Simulation summary

monoclinic AlGaIn₂N₄ (Pm, No. 6) | DFT-PBEsol | ΔH_mix relative to Ga₃AlN₄ (Pm) and In₃AlN₄ (Pm): -1.855 meV/atom